* S at the asymmetric 52.2° grain boundary (3 -4 0)/(2 -11 10) (Σ75) in bcc Mo, lowest arrangement found, 1.34 solute atoms per nm²: PBEsol + Landauer transport (remark: the same calculation in r2SCAN missed its lab check on pure metals' clean boundaries) increase in resistance-area product over the clean boundary 0.053 fΩ m², RA 0.959 fΩ m², mean probability of electron backscattering into the (3 -4 0) grain for incidence from that grain 54.2 %, mean probability of electron backscattering into the (2 -11 10) grain for incidence from that grain 53.5 %, Landauer conductance per unit cross-sectional area 0.5614 ×10¹⁵ S/m²
* Ag at the Σ11 (113)[1-10] symmetric tilt grain boundary in fcc Cu, substituting for Cu, 1.18 solute atoms per nm²: r2SCAN + Landauer transport (remark: this method missed its lab check on pure metals' clean boundaries; may not be converged) increase in resistance-area product over the clean boundary 0.0033 fΩ m², RA 0.0683 fΩ m², R̄ 7.19 %, Landauer conductance per unit cross-sectional area 1.052 ×10¹⁵ S/m²
* B at the [1-10]-tilt Σ11 (113) symmetric grain boundary in fcc Rh, interstitial, 2.78 solute atoms/nm²: PBEsol + Landauer transport (remark: the same calculation in r2SCAN missed its lab check on pure metals' clean boundaries; may not be converged) increase in resistance-area product over the clean boundary 0.027 fΩ m², RA 0.229 fΩ m², R̄ 34.9 %, Landauer conductance per unit cross-sectional area 1.526 ×10¹⁵ S/m²
* Σ3 (112)[1-10] symmetric tilt grain boundary of CsCl-structured RuAl with substitutional S on Ru sites, GB solute coverage = 4.59 atoms nm⁻²: r2SCAN + Landauer transport (remark: this method missed its lab check on pure metals' clean boundaries; the solute changed the boundary's structure; may not be converged) increase in resistance-area product over the clean boundary 1.43 fΩ m², RA 2.08 fΩ m², R̄ 74.0 %, Landauer conductance per unit cross-sectional area 0.3551 ×10¹⁵ S/m²
* interstitially dissolved oxygen at the asymmetric 70° boundary between (10 -6 -4 1) and (8 -6 -2 -9) facing planes in hcp ruthenium, MLIP stability rank 3/137 (rank 1 most stable), solute coverage 0.99 atoms/nm²: PBEsol + Landauer transport (remark: the same calculation in r2SCAN missed its lab check on pure metals' clean boundaries) increase in resistance-area product over the clean boundary 0.007 fΩ m², RA 0.770 fΩ m², mean probability of electron backscattering into the (10 -6 -4 1) grain for incidence from that grain 51.8 %, mean probability of electron backscattering into the (8 -6 -2 -9) grain for incidence from that grain 57.7 %, Landauer conductance per unit cross-sectional area 0.7109 ×10¹⁵ S/m²
* interstitial C at the Σ7 (321)[-111] symmetric tilt grain boundary in CsCl-type NiAl, GB solute coverage = 1.09 atoms nm⁻²: r2SCAN + Landauer transport (remark: this method missed its lab check on pure metals' clean boundaries; may not be converged) increase in resistance-area product over the clean boundary 0.147 fΩ m², RA 0.886 fΩ m², R̄ 48.1 %, Landauer conductance per unit cross-sectional area 0.5421 ×10¹⁵ S/m²
* Cl at the grain boundary of a Σ3 (112)[1-10] symmetric tilt bicrystal of fcc Ir, substitutional at Ir site, 2.76 solute atoms/nm²: LAK + Landauer transport (remark: the same calculation in r2SCAN missed its lab check on pure metals' clean boundaries; may not be converged) increase in resistance-area product over the clean boundary 0.141 fΩ m², RA 0.744 fΩ m², R̄ 59.4 %, Landauer conductance per unit cross-sectional area 0.7987 ×10¹⁵ S/m²